Simulation summary

cadmium [I4/mmm, tetragonal] was studied in LDA, where its density of states N(E) averaged over approximately EF ± 0.2 eV equals 0.309 states/eV per atom and its Fermi-surface average of vF equals 14.21 10⁵ m/s.
Within PBEsol, a neutral Hg interstitial in HgZnSeTe [P3m1] (36-atom cell, from the pure elements) is found to have a formation energy of 1.41 eV.
the (100) Ti2SiGe surface [Pmn21, orthorhombic] (5.5 Å thick film) was studied in rSCAN, where its density of states N(E) averaged over approximately EF ± 0.2 eV equals 0.460 states/eV per atom.
Within PBE, the (100) NiCoSi2 surface [Pmn21, orthorhombic] (4.8 Å thick film) is found to have a density of states N(E) averaged over approximately EF ± 0.2 eV of 0.594 states/eV per atom.